Simulation summary

With DFT (PBE), we obtain for Rh$_{2}$NiCu (Cm, monoclinic) (uniaxial strain ε = +0.75% along [100]) a DOS within ~0.2 eV of E$_{F}$ of 1.471 states/eV per atom and an avg. Fermi velocity v$_{F}$ of 2.061 10⁵ m/s.

Calculations on rock salt LaSb (+0.5% equibiaxial strain in (001)) with revPBE+D3(BJ)-ATM (remark: doubtful) yield a DOS within ~0.2 eV of E$_{F}$ of 0.141 states/eV per atom.

Calculations on L12 Ni3Ge (Pm-3m) (on the lattice of Ni3Si) with DFT (PBEsol) (remark: doubtful) yield a DOS within ~0.2 eV of E$_{F}$ of 0.448 states/eV per atom.

Calculations on PtPdNi$_{2}$Si$_{4}$ (Pm, monoclinic) with LAK yield a DOS within ~0.2 eV of E$_{F}$ of 0.293 states/eV per atom.